Simulation summary

## ScNb2Rh9 (P4/mmm)
HSE06 results
bulk modulus: 253 GPa

## FeNiCu$_2$(110) surface (#99), 7.1 Å thin film
GGA-PBEsol results
work function: 4.72 eV